r2SCAN molecular dynamics run on MoS2, recoiling Mo atom, 2H polytype, bonded to 6 S, 150-atom cell at 0 K, at r2SCAN+rVV10's lattice, kicked about 3° off [10-10], 65° from pointing at a bonded neighbour, on a line that passes 1.4 Å from the Mo atom 2.8 Å ahead (remark: not checked against measurements; run without spin, though a magnetic state lies lower) finished: energy stored in the relaxed damage (after a recoil of 51.4 eV) = 9.20 eV
r²SCAN run on gallium nitride GaN [P6_3mc], gallium recoil atom, WZ, PKA coordinated by 4 N, 192 atoms, 0 K, recoil ≈3° off a bond axis and toward that neighbor, 3° to a PKA→bonded neighbor vector, 108° to c, impact parameter b = 0.1 Å for N 1.9 Å downrange, single run, E_PKA = 27.1 eV (remark: not checked against measurements) finished: energy stored in the relaxed damage = 14.16 eV
PBEsol on r2SCAN geometries run on aluminum arsenide AlAs [F-43m], aluminum recoil atom, 10.9 eV PKA bonded to 4 As, 144-atom supercell, 0 K, recoil along [-1 1 0.2], 43° from the direction to a bonded neighbor, impact parameter 0.6 Å relative to the Al atom 4.0 Å ahead, single trajectory (remark: not checked against measurements) finished: energy stored in the relaxed damage = 4.62 eV
r2SCAN molecular dynamics run on gallium phosphide GaP [F-43m], gallium recoil atom, 4 P nearest neighbours, 144-atom supercell at 0 K, initial velocity ~3° from [-1-1-1] and 68° from the vector to one of those neighbours, aimed to miss the P atom 4.0 Å ahead by 2.1 Å (remark: not checked against measurements) finished: energy stored in the relaxed damage (after a recoil of 9.95 eV) = 6.43 eV
HSE06 on r2SCAN geometries run on BN [F-43m], recoiling N atom, bonded to 4 B, 184-atom cell at 0 K, kicked along [0.17 -1 0.01], 48° from pointing at a bonded neighbour, on a line that passes 0.6 Å from the N atom 3.6 Å ahead, one trajectory after a recoil of 29.7 eV (remark: not checked against measurements) finished: energy stored in the relaxed damage = 15.37 eV
RPBE on r2SCAN geometries run on SiC [P6_3mc], carbon recoil atom, 4H polytype, single trajectory of a 32.6 eV PKA on one of the inequivalent sites, coordinated by 4 Si, 192-atom supercell at 0 K, recoil direction about 3° from [10-10] and 59° from the direction to a bonded neighbor, impact parameter 0.7 Å with the Si atom 3.5 Å ahead (remark: not checked against measurements; run without spin, though a magnetic state lies lower) finished: energy stored in the relaxed damage = 10.99 eV
HSE06 on r2SCAN geometries run on GaSb [F-43m], recoiling Sb atom, bonded to 4 Ga, 144-atom cell at 0 K, kicked along [0.32 -0.48 1], 26° from pointing at a bonded neighbour, on a line that passes 1.2 Å from the Ga atom 2.4 Å ahead, one trajectory after a recoil of 11.9 eV (remark: not checked against measurements) finished: energy stored in the relaxed damage = 4.66 eV
PBEsol on r2SCAN geometries run on ordered In0.5Ga0.5As, indium recoil atom, CuAu-type ordered zincblende, As_4 first-neighbour shell, 144 atoms, T = 0 K, direction [0.59 -0.24 1] at 47° to the closest bond, passing 1.1 Å from the As atom 4.7 Å ahead, one MD run with a 13.1 eV recoil (remark: not checked against measurements) finished: energy stored in the relaxed damage = 3.32 eV
r²SCAN run on Al2O3, recoiling Al atom, corundum structure, bonded to 6 O, 190-atom cell at 0 K, kicked about 3° off [000-1], 61° from pointing at a bonded neighbour, on a line that passes 0.2 Å from the Al atom 3.8 Å ahead, one trajectory after a recoil of 15.7 eV (remark: not checked against measurements) finished: energy stored in the relaxed damage = 2.31 eV
r2SCAN molecular dynamics run on MgO [Fm-3m], recoiling O atom, bonded to 6 Mg, 184-atom cell at 0 K, kicked along [0.63 1 -0.58], 40° from pointing at a bonded neighbour, on a line that passes 0.9 Å from the Mg atom 3.5 Å ahead (remark: not checked against measurements) finished: energy stored in the relaxed damage (after a recoil of 81 eV) = 10.10 eV, energy stored in the relaxed damage (after a recoil of 88.7 eV) = 10.12 eV
PBEsol on r2SCAN geometries run on aluminum fluoride AlF3, fluorine recoil atom, α-AlF3, 2-fold coordinated by Al, 176-atom supercell at 0 K, recoil along [-0.74 -0.26 1 0.58], 97° from the nearest bond direction, impact parameter 0.1 Å to the F atom 2.9 Å ahead, single trajectory at 24.8 eV recoil energy (remark: not checked against measurements) finished: energy stored in the relaxed damage = 5.28 eV
RPBE on r2SCAN geometries run on aluminum antimonide AlSb [F-43m], antimony recoil atom, single 17.2 eV recoil along [-0.2 -1 -0.57] in a 144-atom cell at 0 K, 4-fold Al coordination, launched 29° from the vector to a bonded neighbour, initial line of flight passing 1.3 Å from the Al atom 2.3 Å ahead (remark: not checked against measurements) finished: energy stored in the relaxed damage = 3.88 eV
r²SCAN run on InP [F-43m], recoiling P atom, bonded to 4 In, 144-atom cell at 0 K, kicked about 3° off [111], 68° from pointing at a bonded neighbour, on a line that passes 2.2 Å from the In atom 4.4 Å ahead, one trajectory after a recoil of 9.09 eV (remark: not checked against measurements) finished: energy stored in the relaxed damage = 5.24 eV
RPBE on r2SCAN geometries run on Si2N2O, silicon recoil atom, sinoite structure, c < b < a, PKA bonded to 3 N and 1 O, 200-atom cell, 0 K, recoil along [0.15 0.22 -1], 48° from the nearest bond direction, impact parameter 0.8 Å to the N atom 3.1 Å ahead, single trajectory at E_PKA = 61.6 eV (remark: not checked against measurements) finished: energy stored in the relaxed damage = 6.21 eV